orthorhombic Ag3Zn5 (Cmmm) / r²SCAN / mean Bader charge (Ag) -0.31 e / mean Bader charge (Zn) 0.19 e
monoclinic Fr2ThSe3 (C2/m) / r2SCAN+rVV10 / mean Bader charge (Fr) 0.78 e / mean Bader charge (Th) 2.25 e / mean Bader charge (Se) -1.27 e
rhombohedral NaLiSn2I6 (R3) / r2SCAN+rVV10 / mean Bader charge (Na) 0.86 e / mean Bader charge (Li) 0.91 e / mean Bader charge (Sn) 0.99 e / mean Bader charge (I) -0.63 e
monoclinic Bi(SO4)(OH) (P2_1/c) / r²SCAN / mean Bader charge (Bi) 2.16 e / mean Bader charge (H) 0.62 e / mean Bader charge (S) 4.08 e / mean Bader charge (O) -1.37 e
Sr3(PO4)2 (P21/c) / r²SCAN / mean Bader charge (Sr) 1.68 e / mean Bader charge (P) 3.86 e / mean Bader charge (O) -1.60 e
hexagonal ordered Ta0.5Nb0.5Se2 (P-6m2) / r2SCAN+rVV10 / mean Bader charge (Ta) 1.65 e / mean Bader charge (Nb) 1.53 e / mean Bader charge (Se) -0.79 e
KNaCuBr3 (P21/m) / r2SCAN+rVV10 / mean Bader charge (K) 0.84 e / mean Bader charge (Na) 0.87 e / mean Bader charge (Cu) 0.47 e / mean Bader charge (Br) -0.73 e
tetragonal TiFeZn (I4mm) / r²SCAN / mean Bader charge (Ti) 1.20 e / mean Bader charge (Fe) -0.66 e / mean Bader charge (Zn) -0.55 e
monoclinic Hg2V3Br8 (C2/m) / r2SCAN+U+rVV10 / mean Bader charge (Hg) 0.05 e / mean Bader charge (V) 1.52 e / mean Bader charge (Br) -0.58 e
hexagonal Mn3Al10 (P6_3/mmc) / r²SCAN / mean Bader charge (Mn) -2.09 e / mean Bader charge (Al) 0.63 e
monoclinic C4H16I4N2O2Pb (P2_1/c) / r2SCAN+rVV10 / mean Bader charge (N) -1.12 e / mean Bader charge (H) 0.28 e / mean Bader charge (Pb) 1.01 e / mean Bader charge (C) 0.39 e / mean Bader charge (O) -1.17 e / mean Bader charge (I) -0.62 e
cubic MgNbIrZn (F-43m) / r²SCAN / mean Bader charge (Mg) 1.57 e / mean Bader charge (Nb) 0.86 e / mean Bader charge (Ir) -2.25 e / mean Bader charge (Zn) -0.17 e
monoclinic C8H12N2O3 (P2_1) / r2SCAN+rVV10 / mean Bader charge (C) 0.53 e / mean Bader charge (H) 0.15 e / mean Bader charge (O) -1.22 e / mean Bader charge (N) -1.18 e
monoclinic TiW (P2_1/m) / r²SCAN / mean Bader charge (Ti) 0.95 e / mean Bader charge (W) -0.95 e
orthorhombic NbRhPt3 (Cmcm) / r²SCAN / mean Bader charge (Nb) 1.68 e / mean Bader charge (Rh) -0.23 e / mean Bader charge (Pt) -0.48 e
hexagonal Sc2VB6 (P6/mmm) / r²SCAN / mean Bader charge (Sc) 1.58 e / mean Bader charge (V) 1.28 e / mean Bader charge (B) -0.74 e